{"formula": "gadolinium orthogallate", "sg": "R3c", "xc": "GGA-PBE", "remark": "without LO-TO splitting", "top optical phonon [cm⁻¹]": 647}